DFT results

Compound & Symmetry & Functional & Calculated band gap [eV] \\
\hline
orthorhombic intermetallic SrAg2Tl & Imma, No. 74 & DFT-r2SCAN & 0.0 \\